| Crystal | Space group | System | Theory | Fermi surface complexity factor at 300 K for an electron concentration of 10²⁰ cm⁻³ | n-type PF_best/PF_worst at 300 K and the optimal doping for the best axis | p-type Nv*K* at 300 K and a carrier density of 10²⁰ cm⁻³ | Best-to-worst-axis S²σ ratio at 300 K, at the hole concentration that maximizes the best-axis S²σ |
|---|---|---|---|---|---|---|---|
| rhombohedral Na₂GeB₃ | R-3m | temperature: 300, doping: 20 | r²SCAN | 3.6 | 1.9 | 6.7 | 1.0 |